DFT results

Within r2SCAN+rVV10, ordered GaTe0.125Se0.875 (space group P3m1) (-2.4% biaxial strain in the (0001) plane) is found to have a calculated E_g^dir of 0.949 eV.
Tl3BiF6 (space group Fm-3m) was studied in DFT-PBE, where its calculated E_g^dir equals 2.630 eV.